Simulation summary

crystal, case, functional, remark, result
a shorted capacitor of polar (Pca21) Hf0.5Zr0.5O2 (001) between Mo(110) electrodes, "8 cation planes thick, ordered alloy, bcc Mo strained to fit the film, abrupt single-domain model, polarization counted from cubic fluorite, with Zn in place of all the outermost cations and 1 O removed for each outermost cation at its top interface, at the top electrode", r²SCAN+rVV10, this method missed its lab check; includes any change in the interface's bonding, change in the electron barrier on polarization switching (pointing away from the electrode minus toward it) 0.72 eV; effective screening length 0.063 Å
shorted metal-ferroelectric-metal structure of Pca2_1 Hf0.5Zr0.5O2(001) with N-terminated TiN(111) as top and bottom electrodes, "8 cation planes thick, ordered alloy, rock-salt TiN strained to fit the film, abrupt single-domain model, polarization counted from cubic fluorite, with 1 O added for each outermost cation at its top interface, at the top electrode", TASK on r²SCAN+rVV10 geometries, the same calculation in r2SCAN+rVV10 missed its lab check; an electrode reconstructed; sensitive to spin; includes any change in the interface's bonding, change in the electron barrier on polarization switching (pointing away from the electrode minus toward it) 1.66 eV